| formula | symmetry | system | experiment | functional | remark | electron band mass [m₀] |
|---|---|---|---|---|---|---|
| tetragonal HfAl2CaO6 | P4/mmm | - | - | DFT-LDA | - | 0.53 |
| rhombohedral WSn2SiO8 | R3m | - | - | DFT (r2SCAN) | - | 0.70 |
| Pb3ZrTi2O9 | P-3m1 | - | - | DFT (PBE) | - | 0.69 |
| monoclinic In3Sc4YN8 | Pm | +1% (001) biaxial strain | - | DFT (PBEsol) | - | 0.37 |
| WS2 | - | 2D sheet, strained -1% along both in-plane axes | - | GLLB-SC | - | 0.64 |
| orthorhombic WSnO5 | Pmn21 | - | - | DFT (PBEsol) | - | 0.72 |
| tetragonal GaAlCdS4 | I-4 | - | - | DFT (PBEsol) | - | 0.23 |
| rhombohedral Nb2LiNaO6 | R3 | - | - | PW91 | doubtful: the k-points may have missed a band edge, or a crossing of bands | 1.26 |
| orthorhombic Al8AsPSb6 | Amm2 | [001]–[100] shear strain: +5.4% | - | mBJ | - | 0.26 |
| hexagonal MgSe | P63mc | - | - | DFT (PBE) | - | 0.19 |
| KLuHf2Se6 | Amm2 | - | - | DFT (r2SCAN) | - | 0.62 |
| cubic NbTaLi2O6 | Fm-3m | pressure: 10 GPa | - | DFT (r2SCAN) | doubtful | 0.41 |
| hexagonal BiBaLi | P-6m2 | - | - | DFT (PBEsol) | - | 0.07 |
| orthorhombic Cu2CsI3 | Cmcm | +2.25% (010) biaxial strain | - | DFT (r2SCAN) | - | 0.28 |
| monoclinic ZnCdMg6O8 | C2/m | uniaxial strain ∥ [100]: +2.25% | - | DFT (PBE) | - | 0.32 |
| HfZr3O8 | C222 | +0.75% biaxial strain in the (001) plane | - | DFT (PBE) | - | 0.66 |
| InGaAl2O6 | R3 | - | - | DFT (PBEsol) | - | 0.31 |
| PbSe | I4/mmm | - | PbSe (NaCl type, Fm-3m): electron mass 0.3 m_e (300 K, density-of-states) | rev-vdW-DF2 | - | 0.12 |
| tetragonal Pb3STe2 | I4/mmm | -1.6% (001) biaxial strain | - | DFT (PBE) | doubtful: the gap is so narrow that the bands may be inverted | 0.16 |
| monoclinic ordered Sn0.25Ge0.125Si0.625 | Pm | - | - | DFT (PBE) | doubtful: the gap is so narrow that the bands may be inverted | 0.15 |
| Pb2SnTiO6 | R3m | +1.6% uniaxial strain along [0001] | - | GLLB-SC | - | 0.50 |
| SrAl2ZrO6 | R32 | - | - | rev-vdW-DF2+U | - | 1.95 |
| tetragonal Ca4PSbO | I4mm | +1.6% (001) biaxial strain | - | PBE+D3(BJ) | - | 0.24 |
| orthorhombic ordered Mg0.6Cd0.4O | Immm | +3% (001) biaxial strain | - | DFT (PBE) | - | 0.24 |